First-principles data

* gaseous GaF, name: gallium monofluoride: binary-encounter-Bethe (BEB) theory on Hartree-Fock orbitals with an ωB97M-V threshold (remark: not checked against measurements) electron-impact ionisation rate coefficient for Maxwellian electrons at kT = 2 eV 8.3e-17 m³/s, electron-impact ionisation rate coefficient for Maxwellian electrons at kT = 3 eV 7e-16 m³/s, electron-impact ionisation rate coefficient for Maxwellian electrons at kT = 5 eV 4.6e-15 m³/s, electron-impact ionisation rate coefficient for Maxwellian electrons at kT = 10 eV 2.4e-14 m³/s